Computed values

| formula | symmetry | system | method | vacuum work function [eV] |
|---|---|---|---|---|
| TiNb | - | film with its surfaces parallel to the (110) planes, around 10 angstroms thick, outermost niobium swapped out for tantalum | r2SCAN meta-GGA | 4.91 |
| BaMgAl2Si | Imm2 | (010) surface, 9.2 Å film | rev-vdW-DF2 | 3.52 |
| V2MoSe6 | C2/m | sheet, 1 layer | rVV10 | 5.31 |
| Au6CuAl2 | Fmmm, no. 69 | (001) surface, slab thickness = 18.6 Å | DFT (PBEsol) | 4.82 |
| Mg8PdAu2 | Immm, no. 71 | (001) surface, slab thickness = 12.5 Å | HSEsol | 3.90 |
| CsCl-type ScAu | - | (110) surface, slab thickness = 4.7 Å | HSE06 hybrid DFT | 3.81 |
| YScFe2CGe2 | Cm, no. 8 | (010) surface, slab thickness = 7.7 Å | DFT (PBEsol) | 4.26 |
| Ag2TcBr6 | - | Zn_Ag in a sheet, 1-in-8 replacement | r2SCAN meta-GGA | 5.94 |